Relaxed structures from a DFT study of Ti substituting for Ni at the (111) twin boundary in MnP-type NiSi

They can include metastable forms and reference structures, such as a clean host or a free molecule. Learned potentials proposed many of the starting structures, and made any amorphous part.

A periodic cell (Ni119Si120Ti), relaxed in r2SCAN with the first 42 atoms held:
240
Lattice="10.3848 6.2326 0 -7.9396 6.2326 0 0 0 25.4229" pbc="T T T"
Ni 0.103 1.314 0
Ni -0.793 5.013 0
Ni 5.316 5.013 0
Ni -1.729 7.547 0
Ni 4.38 7.547 0
Ni 3.484 11.246 0
Si -4.029 7.242 1.133
Si 2.079 7.241 1.133
Si 8.188 7.241 1.133
Ni 2.18 2.553 1.3
Si -0.035 3.245 1.3
Si -2.482 4.264 1.333
Si 3.626 4.264 1.333
Ni 0.349 8.785 1.3
Ni 6.457 8.785 1.3
Si -1.867 9.478 1.3
Si 4.241 9.478 1.3
Si 1.794 10.497 1.333
Ni -4.705 5.041 1.553
Ni 1.403 5.041 1.553
Ni 7.512 5.041 1.553
Si -6.441 6.582 1.653
Si -0.333 6.581 1.653
Si 5.776 6.581 1.653
Si -6.441 6.582 23.769
Si -0.333 6.581 23.769
Si 5.776 6.581 23.769
Ni -4.705 5.041 23.87
Ni 1.403 5.041 23.87
Ni 7.512 5.041 23.87
Ni 2.18 2.553 24.123
Si -0.035 3.245 24.123
Si -2.482 4.264 24.09
Si 3.626 4.264 24.09
Ni 0.349 8.785 24.123
Ni 6.457 8.785 24.123
Si -1.867 9.478 24.123
Si 4.241 9.478 24.123
Si 1.794 10.497 24.09
Si -4.029 7.242 24.29
Si 2.079 7.241 24.29
Si 8.188 7.241 24.29
Ni 3.558 6.248 2.481
Ni 9.664 6.245 2.483
Ni -2.554 6.251 2.485
Ni -1.693 2.526 2.755
Ni -3.522 8.757 2.76
Ni 2.582 8.76 2.757
Si 2.146 2.175 3.504
Si 0.31 8.407 3.503
Si 6.416 8.408 3.496
Ni 0.435 3.697 3.668
Ni -1.402 9.926 3.677
Ni 4.705 9.929 3.669
Si -4.287 5.484 3.813
Si 1.828 5.481 3.808
Si 7.932 5.476 3.807
Si -1.821 4.501 3.866
Si 4.29 4.5 3.882
Si 2.455 10.73 3.889
Ni -6.517 6.241 3.999
Ni -0.404 6.245 3.995
Ni 5.701 6.243 4
Si -0.292 1.539 4.24
Si 3.977 7.769 4.244
Si -2.129 7.764 4.256
Ni -4.379 7.48 4.996
Ni 1.724 7.478 4.987
Ni 7.835 7.479 4.979
Ni -3.541 3.741 5.223
Ni 2.581 3.741 5.238
Ni 0.738 9.97 5.243
Si 0.334 3.443 5.956
Si -1.519 9.665 5.964
Si 4.592 9.666 5.956
Ni -1.377 4.97 6.113
Ni 4.716 4.962 6.17
Ni 2.893 11.193 6.174
Si -6.102 6.728 6.315
Si 0.002 6.747 6.325
Si 6.111 6.73 6.307
Si -3.634 5.73 6.403
Si 2.445 5.729 6.399
Si 8.577 5.733 6.378
Ni -0.415 1.265 6.524
Ni 3.854 7.492 6.525
Ni -2.251 7.504 6.554
Si -2.119 2.8 6.721
Si 3.978 2.793 6.763
Si 2.135 9.012 6.756
Ni 6.012 8.729 7.446
Ni 1.728 2.493 7.463
Ni -0.125 8.733 7.487
Ni -5.35 4.983 7.73
Ni 6.865 4.986 7.708
Ni 0.719 5.014 7.76
Si -1.519 4.641 8.346
Si 4.612 4.686 8.449
Si 2.773 10.91 8.453
Ni -3.263 6.172 8.747
Ni 2.892 6.217 8.693
Ni 8.989 6.213 8.683
Si 0.031 1.705 8.81
Si 4.292 7.967 8.797
Si -5.466 6.981 8.926
Si 6.774 6.992 8.861
Si -1.798 7.906 8.89
Ni -2.225 2.529 9.012
Si 0.604 6.989 8.963
Ni 2.031 8.75 9.043
Ni 3.87 2.533 9.06
Si -3.951 4.022 9.228
Si 2.171 4.057 9.18
Si 0.345 10.294 9.204
Ni -0.079 3.66 9.929
Ni 6.031 3.724 9.924
Ni 4.157 9.916 9.947
Ni -7.225 6.196 10.201
Ni 5.069 6.22 10.171
Ti -1.25 5.949 10.487
Si 2.936 5.881 11.041
Si 8.9 5.913 11.038
Ni 7.172 7.451 11.132
Si -3.591 5.874 11.167
Ni -5.142 7.433 11.237
Ni 1.111 7.365 11.205
Si 0.639 1.971 11.354
Si -1.775 3.041 11.397
Si 4.422 2.964 11.419
Ni 2.264 3.595 11.362
Ni -4.039 3.656 11.447
Si 4.931 8.166 11.374
Si -1.105 8.253 11.392
Si 2.51 9.2 11.416
Ni 0.321 9.944 11.418
Si 0.708 5.107 11.594
Si -5.854 5.174 11.613
Si 6.504 5.235 11.566
Ni -1.059 1.248 12.699
Ni -2.818 7.411 12.687
Ni 3.242 7.446 12.733
Ni 2.326 11.147 12.715
Ni -2.088 4.872 12.803
Ni 4.222 4.909 12.765
Si 6.471 5.224 13.838
Si 0.28 5.259 13.821
Ni 2.04 3.697 13.941
Si -5.781 5.216 13.875
Si -1.839 2.967 14.036
Si 4.285 2.957 14
Ni -4.055 3.683 14.045
Si 2.468 9.217 14.028
Ni 0.255 9.91 14.01
Si 0.615 1.96 14.054
Si -1.181 8.2 14.061
Si 4.915 8.197 14.058
Ni -5.101 7.428 14.237
Ni 1.038 7.421 14.299
Ni 7.132 7.417 14.282
Si -3.378 5.901 14.408
Si 2.759 5.873 14.368
Si 8.875 5.892 14.359
Ni -7.238 6.216 15.221
Ni -1.136 6.225 15.222
Ni 4.985 6.208 15.197
Ni -0.155 3.71 15.457
Ni 5.95 3.703 15.455
Ni 4.133 9.932 15.493
Si 2.119 4.043 16.171
Si -3.981 4.051 16.246
Si 0.292 10.284 16.214
Ni -2.271 2.529 16.397
Ni 3.841 2.526 16.38
Ni 2.008 8.768 16.393
Si -5.492 6.984 16.519
Si 0.609 6.987 16.539
Si 6.716 6.979 16.529
Si -0.026 1.739 16.603
Si -1.853 7.977 16.613
Si 4.258 7.952 16.609
Ni -3.261 6.223 16.733
Ni 2.84 6.212 16.707
Ni 8.949 6.219 16.713
Si -1.54 4.689 16.97
Si 4.559 4.686 16.956
Si 2.732 10.926 16.974
Ni -5.396 4.99 17.715
Ni 0.721 4.981 17.69
Ni 6.82 4.98 17.7
Ni 1.699 2.493 17.943
Ni -0.131 8.725 17.962
Ni 5.972 8.718 17.968
Si -2.15 2.796 18.679
Si 3.958 2.79 18.669
Si 2.128 9.029 18.678
Ni -0.443 1.266 18.885
Ni -2.272 7.497 18.893
Ni 3.833 7.495 18.89
Si -3.667 5.731 19.04
Si 2.439 5.727 19.023
Si 8.548 5.73 19.026
Si -6.127 6.741 19.111
Si -0.015 6.729 19.108
Si 6.088 6.726 19.111
Ni 4.692 4.962 19.243
Ni -1.409 4.965 19.253
Ni 2.866 11.201 19.257
Si 0.3 3.437 19.461
Si -1.536 9.67 19.47
Si 4.57 9.669 19.471
Ni -3.552 3.74 20.188
Ni 2.556 3.739 20.178
Ni 0.725 9.976 20.184
Ni -4.399 7.481 20.437
Ni 1.71 7.476 20.433
Ni 7.814 7.478 20.432
Si -0.312 1.535 21.173
Si -2.141 7.77 21.178
Si 3.966 7.767 21.177
Ni -6.527 6.245 21.423
Ni -0.418 6.243 21.422
Ni 5.688 6.241 21.423
Si -1.83 4.498 21.536
Si 4.277 4.496 21.532
Si 2.445 10.732 21.537
Si -4.296 5.482 21.618
Si 1.814 5.479 21.614
Si 7.921 5.482 21.616
Ni 0.419 3.695 21.75
Ni -1.41 9.928 21.755
Ni 4.695 9.928 21.754
Si 2.131 2.179 21.921
Si 0.302 8.409 21.921
Si 6.407 8.408 21.922
Ni -1.7 2.527 22.666
Ni -3.532 8.76 22.668
Ni 2.576 8.76 22.668
Ni -2.556 6.247 22.938
Ni 3.551 6.245 22.936
Ni 9.66 6.247 22.937

A periodic cell (Ni119Si120Ti), relaxed in r2SCAN with the first 42 atoms held:
240
Lattice="10.3848 6.2326 0 -7.9396 6.2326 0 0 0 25.4229" pbc="T T T"
Ni 0.103 1.314 0
Ni -0.793 5.013 0
Ni 5.316 5.013 0
Ni -1.729 7.547 0
Ni 4.38 7.547 0
Ni 3.484 11.246 0
Si -4.029 7.242 1.133
Si 2.079 7.241 1.133
Si 8.188 7.241 1.133
Ni 2.18 2.553 1.3
Si -0.035 3.245 1.3
Si -2.482 4.264 1.333
Si 3.626 4.264 1.333
Ni 0.349 8.785 1.3
Ni 6.457 8.785 1.3
Si -1.867 9.478 1.3
Si 4.241 9.478 1.3
Si 1.794 10.497 1.333
Ni -4.705 5.041 1.553
Ni 1.403 5.041 1.553
Ni 7.512 5.041 1.553
Si -6.441 6.582 1.653
Si -0.333 6.581 1.653
Si 5.776 6.581 1.653
Si -6.441 6.582 23.769
Si -0.333 6.581 23.769
Si 5.776 6.581 23.769
Ni -4.705 5.041 23.87
Ni 1.403 5.041 23.87
Ni 7.512 5.041 23.87
Ni 2.18 2.553 24.123
Si -0.035 3.245 24.123
Si -2.482 4.264 24.09
Si 3.626 4.264 24.09
Ni 0.349 8.785 24.123
Ni 6.457 8.785 24.123
Si -1.867 9.478 24.123
Si 4.241 9.478 24.123
Si 1.794 10.497 24.09
Si -4.029 7.242 24.29
Si 2.079 7.241 24.29
Si 8.188 7.241 24.29
Ni -2.551 6.247 2.479
Ni 3.556 6.247 2.479
Ni 9.662 6.248 2.484
Ni -1.696 2.528 2.756
Ni -3.528 8.76 2.752
Ni 2.58 8.757 2.753
Si 2.136 2.175 3.496
Si 0.312 8.409 3.503
Si 6.415 8.402 3.497
Ni 0.428 3.698 3.665
Ni -1.4 9.928 3.663
Ni 4.703 9.922 3.659
Si -4.288 5.474 3.798
Si 1.821 5.482 3.805
Si 7.931 5.478 3.805
Si -1.818 4.501 3.887
Si 4.287 4.499 3.876
Si 2.454 10.729 3.88
Ni -6.52 6.24 3.991
Ni -0.412 6.245 4.005
Ni 5.698 6.24 3.995
Si -0.298 1.539 4.243
Si -2.13 7.771 4.234
Si 3.972 7.761 4.242
Ni -4.385 7.48 4.971
Ni 1.719 7.476 4.992
Ni 7.833 7.478 4.979
Ni -3.533 3.73 5.225
Ni 2.573 3.739 5.226
Ni 0.743 9.971 5.238
Si 0.311 3.439 5.949
Si -1.515 9.659 5.948
Si 4.586 9.653 5.938
Ni -1.397 4.968 6.184
Ni 4.716 4.959 6.156
Ni 2.884 11.19 6.159
Si -3.657 5.727 6.344
Si -6.112 6.73 6.293
Si 0.007 6.725 6.326
Si 6.114 6.717 6.3
Si 2.461 5.723 6.389
Si 8.576 5.734 6.382
Ni -0.421 1.269 6.527
Ni -2.25 7.493 6.516
Ni 3.852 7.488 6.531
Si -2.128 2.795 6.744
Si 3.983 2.793 6.729
Si 2.146 9.022 6.749
Ni 1.727 2.492 7.443
Ni 5.995 8.703 7.442
Ni -0.112 8.716 7.463
Ni -5.374 4.967 7.676
Ni 0.742 4.976 7.716
Ni 6.855 4.978 7.696
Si 4.585 4.691 8.438
Si 2.77 10.914 8.449
Si -1.487 4.7 8.484
Ni -3.223 6.202 8.607
Ni 2.856 6.207 8.713
Ni 8.998 6.224 8.691
Si 0.019 1.74 8.812
Si -5.458 6.973 8.834
Si 4.279 7.946 8.812
Si -1.831 7.97 8.814
Si 0.607 6.971 8.926
Si 6.755 6.966 8.883
Ni -2.236 2.519 9.026
Ni 3.868 2.529 9.005
Ni 2.032 8.754 9.03
Si -3.968 4.01 9.147
Si 2.145 4.038 9.203
Si 0.336 10.293 9.187
Ni 6.005 3.735 9.91
Ni 4.157 9.919 9.941
Ni -0.124 3.695 9.971
Ni -7.171 6.215 10.186
Ni 5.018 6.195 10.204
Ni -1.16 6.271 10.309
Si -3.35 5.702 10.844
Si 8.928 5.888 11.032
Si 2.789 5.877 11.054
Ni -5.02 7.391 11.095
Ni 7.165 7.392 11.134
Ni 1.065 7.428 11.152
Si 0.684 1.942 11.373
Si -1.775 2.928 11.414
Si 4.333 3.044 11.381
Ni -4.019 3.607 11.365
Ni 2.106 3.673 11.404
Si 4.926 8.153 11.371
Si -1.138 8.293 11.409
Si 2.509 9.216 11.407
Ni 0.325 9.942 11.396
Si -5.727 5.206 11.578
Si 0.364 5.228 11.584
Si 6.503 5.217 11.573
Ni -0.995 1.176 12.711
Ni -2.009 4.808 12.711
Ni 4.192 4.969 12.71
Ti -2.963 7.224 12.712
Ni 3.234 7.449 12.711
Ni 2.371 11.147 12.71
Si -5.727 5.206 13.844
Si 0.365 5.228 13.84
Si 6.504 5.217 13.85
Si 0.685 1.941 14.05
Si -1.775 2.928 14.009
Si 4.333 3.044 14.042
Ni 2.107 3.672 14.019
Si -1.137 8.292 14.013
Si 2.509 9.216 14.014
Ni 0.325 9.941 14.028
Ni -4.019 3.607 14.057
Si 4.927 8.152 14.051
Ni -5.019 7.39 14.326
Ni 1.067 7.428 14.27
Ni 7.166 7.392 14.29
Si 2.79 5.877 14.368
Si 8.93 5.887 14.39
Si -3.349 5.701 14.579
Ni -1.16 6.271 15.114
Ni -7.17 6.214 15.238
Ni 5.02 6.194 15.221
Ni -0.123 3.694 15.452
Ni 6.007 3.734 15.513
Ni 4.158 9.918 15.48
Si 2.146 4.038 16.219
Si 0.337 10.293 16.235
Si -3.968 4.008 16.275
Ni -2.235 2.519 16.396
Ni 3.869 2.529 16.416
Ni 2.033 8.754 16.392
Si 0.608 6.971 16.496
Si 6.756 6.966 16.541
Si 0.019 1.739 16.611
Si -5.457 6.973 16.589
Si 4.28 7.945 16.612
Si -1.831 7.969 16.609
Ni 2.857 6.206 16.71
Ni 8.998 6.223 16.732
Ni -3.222 6.201 16.817
Si -1.486 4.699 16.939
Si 4.585 4.69 16.985
Si 2.77 10.913 16.973
Ni -5.373 4.967 17.746
Ni 0.743 4.976 17.707
Ni 6.856 4.978 17.727
Ni 1.728 2.491 17.981
Ni -0.111 8.715 17.96
Ni 5.996 8.703 17.981
Si -2.127 2.795 18.678
Si 3.983 2.793 18.694
Si 2.147 9.022 18.674
Ni -0.42 1.269 18.896
Ni -2.249 7.492 18.908
Ni 3.852 7.487 18.893
Si 2.462 5.722 19.033
Si 8.577 5.734 19.04
Si -3.657 5.726 19.079
Si -6.112 6.729 19.13
Si 0.008 6.724 19.097
Si 6.114 6.717 19.123
Ni -1.397 4.968 19.239
Ni 4.717 4.959 19.267
Ni 2.884 11.19 19.263
Si 0.312 3.44 19.474
Si -1.515 9.658 19.475
Si 4.586 9.652 19.485
Ni -3.533 3.729 20.197
Ni 2.573 3.738 20.196
Ni 0.743 9.971 20.184
Ni 1.72 7.476 20.43
Ni 7.833 7.478 20.444
Ni -4.385 7.48 20.452
Si -0.298 1.539 21.18
Si -2.13 7.771 21.189
Si 3.972 7.762 21.182
Ni -6.519 6.24 21.431
Ni -0.411 6.244 21.417
Ni 5.699 6.24 21.427
Si -1.817 4.501 21.535
Si 4.287 4.499 21.546
Si 2.454 10.729 21.542
Si -4.288 5.473 21.625
Si 1.821 5.482 21.617
Si 7.931 5.478 21.618
Ni 0.428 3.698 21.758
Ni -1.4 9.928 21.76
Ni 4.703 9.921 21.764
Si 2.136 2.175 21.928
Si 0.312 8.408 21.92
Si 6.415 8.402 21.926
Ni -1.696 2.528 22.667
Ni -3.528 8.76 22.671
Ni 2.58 8.757 22.669
Ni -2.551 6.247 22.942
Ni 3.557 6.247 22.944
Ni 9.662 6.248 22.938

A periodic cell (Ni119Si120Ti), relaxed in r2SCAN with the first 42 atoms held:
240
Lattice="10.3848 6.2326 0 -7.9396 6.2326 0 0 0 25.4229" pbc="T T T"
Ni 0.103 1.314 0
Ni -0.793 5.013 0
Ni 5.316 5.013 0
Ni -1.729 7.547 0
Ni 4.38 7.547 0
Ni 3.484 11.246 0
Si -4.029 7.242 1.133
Si 2.079 7.241 1.133
Si 8.188 7.241 1.133
Ni 2.18 2.553 1.3
Si -0.035 3.245 1.3
Si -2.482 4.264 1.333
Si 3.626 4.264 1.333
Ni 0.349 8.785 1.3
Ni 6.457 8.785 1.3
Si -1.867 9.478 1.3
Si 4.241 9.478 1.3
Si 1.794 10.497 1.333
Ni -4.705 5.041 1.553
Ni 1.403 5.041 1.553
Ni 7.512 5.041 1.553
Si -6.441 6.582 1.653
Si -0.333 6.581 1.653
Si 5.776 6.581 1.653
Si -6.441 6.582 23.769
Si -0.333 6.581 23.769
Si 5.776 6.581 23.769
Ni -4.705 5.041 23.87
Ni 1.403 5.041 23.87
Ni 7.512 5.041 23.87
Ni 2.18 2.553 24.123
Si -0.035 3.245 24.123
Si -2.482 4.264 24.09
Si 3.626 4.264 24.09
Ni 0.349 8.785 24.123
Ni 6.457 8.785 24.123
Si -1.867 9.478 24.123
Si 4.241 9.478 24.123
Si 1.794 10.497 24.09
Si -4.029 7.242 24.29
Si 2.079 7.241 24.29
Si 8.188 7.241 24.29
Ni 3.554 6.247 2.482
Ni -2.551 6.252 2.476
Ni 9.665 6.25 2.482
Ni -1.694 2.526 2.754
Ni -3.526 8.759 2.753
Ni 2.581 8.764 2.753
Si 2.139 2.184 3.506
Si 0.298 8.413 3.495
Si 6.414 8.409 3.498
Ni 0.427 3.697 3.677
Ni -1.411 9.93 3.676
Ni 4.704 9.935 3.667
Si -4.291 5.489 3.799
Si 1.814 5.489 3.802
Si 7.929 5.478 3.805
Si -1.829 4.503 3.861
Si 4.276 4.495 3.885
Si 2.459 10.738 3.884
Ni -0.417 6.249 3.989
Ni 5.695 6.24 3.993
Ni -6.521 6.254 4.011
Si -0.304 1.537 4.247
Si 3.982 7.776 4.239
Si -2.14 7.768 4.253
Ni -4.393 7.48 4.984
Ni 1.73 7.5 4.963
Ni 7.827 7.478 4.98
Ni -3.549 3.747 5.221
Ni 2.553 3.75 5.25
Ni 0.745 9.968 5.231
Si 0.298 3.429 5.973
Si -1.51 9.66 5.959
Si 4.593 9.674 5.951
Ni -1.406 4.987 6.112
Ni 4.724 4.96 6.156
Ni 2.883 11.197 6.173
Si 0.013 6.732 6.288
Si 6.115 6.727 6.302
Si -6.126 6.769 6.343
Si -3.667 5.736 6.384
Si 8.562 5.721 6.383
Si 2.478 5.761 6.358
Ni -0.436 1.252 6.532
Ni -2.268 7.5 6.547
Ni 3.874 7.507 6.53
Si -2.124 2.81 6.717
Si 3.945 2.786 6.732
Si 2.15 9.024 6.742
Ni -0.107 8.701 7.46
Ni 6.011 8.725 7.455
Ni 1.647 2.513 7.569
Ni -5.384 4.985 7.71
Ni 0.779 5.01 7.665
Ni 6.853 4.98 7.722
Si 4.631 4.701 8.437
Si -1.604 4.786 8.357
Si 2.759 10.9 8.458
Ni 2.892 6.242 8.691
Ni 8.951 6.168 8.7
Ni -3.281 6.253 8.698
Si -1.801 7.966 8.84
Si 4.298 7.975 8.815
Si -0.038 1.634 8.88
Si 0.631 6.946 8.903
Si -5.497 6.976 8.922
Si 6.75 6.995 8.898
Ni 3.929 2.486 8.992
Ni -2.258 2.577 8.99
Ni 2.034 8.741 9.025
Si 2.359 4.08 9.143
Si -3.975 4.071 9.204
Si 0.313 10.248 9.216
Ti 0.001 3.847 9.922
Ni 5.985 3.718 9.955
Ni 4.154 9.924 9.957
Ni -7.222 6.136 10.249
Ni 5.013 6.218 10.212
Ni -1.122 6.276 10.263
Si -3.335 5.877 11.047
Si 2.776 5.911 11.048
Si 8.879 5.876 11.066
Ni 1.063 7.478 11.138
Ni -5.073 7.424 11.171
Ni 7.129 7.393 11.163
Si 0.633 1.918 11.42
Si -1.793 2.87 11.423
Si 4.303 2.981 11.396
Ni -4.014 3.665 11.407
Ni 2.071 3.741 11.419
Si -1.183 8.241 11.405
Si 4.926 8.19 11.378
Si 2.497 9.24 11.415
Ni 0.271 9.927 11.428
Si -5.731 5.208 11.596
Si 6.459 5.211 11.589
Si 0.367 5.406 11.766
Ni -1.929 4.857 12.624
Ni 4.154 4.904 12.707
Ni -2.861 7.441 12.71
Ni 3.241 7.451 12.721
Ni 2.338 11.137 12.73
Ni -1.042 1.146 12.772
Si -5.716 5.209 13.858
Si 6.474 5.199 13.852
Si 0.679 1.938 14.041
Si -1.779 2.955 14.019
Si 4.329 2.974 14.01
Ni -3.984 3.66 14.003
Ni 2.125 3.66 14.048
Si 0.418 5.229 13.974
Si 4.943 8.187 14.049
Si 2.488 9.213 14.027
Ni 0.264 9.882 14.028
Si -1.179 8.169 14.072
Si -3.282 5.856 14.343
Ni -5.041 7.4 14.272
Ni 1.06 7.427 14.33
Ni 7.154 7.394 14.287
Si 8.882 5.839 14.407
Si 2.808 5.88 14.391
Ni -7.204 6.192 15.206
Ni 5.011 6.203 15.213
Ni -1.095 6.21 15.269
Ni -0.124 3.671 15.493
Ni 5.984 3.686 15.481
Ni 4.155 9.924 15.476
Si -3.954 4.038 16.209
Si 2.152 4.049 16.243
Si 0.32 10.266 16.232
Ni -2.245 2.516 16.392
Ni 3.856 2.527 16.384
Ni 2.042 8.757 16.416
Si -5.47 6.971 16.523
Si 6.748 6.964 16.537
Si 0.006 1.701 16.61
Si 0.646 6.982 16.569
Si -1.838 7.962 16.63
Si 4.287 7.955 16.606
Ni -3.242 6.204 16.712
Ni 2.877 6.213 16.741
Ni 8.976 6.198 16.739
Si -1.524 4.671 16.981
Si 4.596 4.682 16.971
Si 2.764 10.911 16.974
Ni -5.364 4.973 17.702
Ni 0.736 4.973 17.724
Ni 6.848 4.968 17.72
Ni 1.717 2.476 17.962
Ni -0.113 8.717 17.979
Ni 6 8.712 17.958
Si -2.13 2.782 18.68
Si 3.975 2.787 18.673
Si 2.15 9.024 18.692
Ni -0.423 1.251 18.898
Ni -2.257 7.491 18.901
Ni 3.856 7.492 18.895
Si -3.646 5.722 19.03
Si 2.46 5.729 19.044
Si 8.568 5.72 19.044
Si -6.104 6.719 19.109
Si -0.004 6.723 19.128
Si 6.108 6.722 19.113
Ni -1.393 4.953 19.264
Ni 4.714 4.957 19.257
Ni 2.888 11.192 19.26
Si 0.313 3.421 19.474
Si -1.522 9.661 19.481
Si 4.596 9.661 19.468
Ni -3.535 3.733 20.187
Ni 2.572 3.734 20.186
Ni 0.74 9.966 20.196
Ni -4.387 7.472 20.435
Ni 1.722 7.475 20.445
Ni 7.83 7.472 20.439
Si -0.3 1.531 21.182
Si -2.133 7.765 21.184
Si 3.978 7.767 21.18
Ni -6.516 6.239 21.424
Ni -0.41 6.237 21.43
Ni 5.699 6.239 21.425
Si -1.822 4.495 21.543
Si 4.286 4.497 21.539
Si 2.457 10.73 21.543
Si -4.286 5.476 21.615
Si 1.822 5.474 21.618
Si 7.93 5.476 21.62
Ni 0.429 3.691 21.758
Ni -1.403 9.924 21.763
Ni 4.707 9.925 21.756
Si 2.141 2.171 21.922
Si 0.307 8.403 21.926
Si 6.417 8.405 21.923
Ni -1.695 2.524 22.669
Ni -3.529 8.758 22.668
Ni 2.582 8.758 22.669
Ni -2.554 6.245 22.939
Ni 3.555 6.246 22.939
Ni 9.665 6.247 22.942
